Simulation summary

formula & symmetry & system & method & result \\
\hline
InB3N2P2 & Pmm2 & - & r2SCAN+rVV10 & volume per atom 14.1 Å³ per atom \\
VKS$_2$O$_8$ & C2/m, No. 12 & - & r2SCAN meta-GGA & lattice parameter a 8.200 Å; b lattice parameter 5.160 Å; lattice parameter c 7.809 Å; D$_{calc}$ 2.844 g/cm^3; mean distance to the closest neighbouring atom 1.625 Å; angle between the a and c axes of the conventional cell 94.29 ° \\
C$_2$H$_6$Br$_5$SeTa & Cmc2$_1$, No. 36 & (100)-plane biaxial strain: +0.8% & DD-r2SCANH & calculated lowest direct band-gap energy E$_{dir}$ 4.062 eV \\
CoRu$_5$Ta$_2$ & P4/mmm, No. 123 & (100)-plane biaxial strain: +1.5% & PET-OMat-S (machine-learned potential) & volume per atom 14.5 Å³ per atom \\